Calculated properties

In vacancy near the interface of pseudomorphic In0.5Ga0.5As on InP(001), 5.1 Å into the In0.5Ga0.5As from interface 1, at a site bonded to 4 As
functional: TASK
remark: one site in one model; a metastable level in HSE06; the same calculation in HSE06 missed its lab check
(-1/-2) charge transition level above the VBM of In0.5Ga0.5As: 0.30 eV

an O vacancy near the interface of Al2O3 on As-terminated In0.5Ga0.5As(001), 1.3 Å into the amorphous Al2O3 from interface 2, the lower As-terminated (001) face of In0.5Ga0.5As against Al2O3, at a site bonded to 3 Al
functional: HISS
remark: one site in one model; one charge is only metastable; includes a wider rearrangement of the stack; not converged with the cell's size; the same calculation in HSE06 missed its lab check
(+1/0) charge transition level above the VBM of In0.5Ga0.5As: -0.27 eV